Compound	Space group	Case	Method	Remark	Valence band maximum below the vacuum level [eV]	experiment
MgZnI4	P2/m	sheet, 2 layers	HSE06@PBE	-	6.73	-
AlBN2	Pmc21, orthorhombic	(010)-oriented surface, 10.0 Å film	LDA	-	5.45	-
Li4NH	I41/a, tetragonal	(001)-oriented surface, 7.4 Å film	PBE+D4	-	2.38	-
corundum-type In2O3	-	(10-11)-oriented surface, 6.9 Å film	HSE06@PBE	-	9.08	In2O3 (Ia-3): ionisation energy 8.15 eV
YAlO3	-	(11-20)-oriented film, about 8 Å thick (on the ordered crystal's own axes), with S for the outermost O	r²SCAN	-	7.75	-
RbKGeF6	P3m1, trigonal	(11-20)-oriented surface, 11.7 Å film	HSE06@PBE	-	9.71	-
strontiofluorite (SrF2)	-	(311)-oriented surface, 13.9 Å film	LAK	doubtful: the cell's symmetry or starting geometry may have kept it from a lower structure	7.20	SrF2 (Fm-3m): ionisation energy 10.96 eV (printed as work function, counted from valence band top)
rhombohedral BN	-	two-dimensional crystal, 4 layers	LDA	doubtful	5.69	-
zincblende BP	-	(110)-oriented surface, 11.3 Å film	HSE06@PBE	-	5.99	-
In2AsSb	P3m1, trigonal	(11-20)-oriented surface, 8.9 Å film	PBEsol	-	4.93	-
GeSiN2O	P21, monoclinic	(100)-oriented surface, 14.4 Å film	LDA	-	7.19	-
LiNbO3-type ZnGeO3	R3c	(11-20) surface, 10.1 Å film	PBEsol+D3	-	6.96	-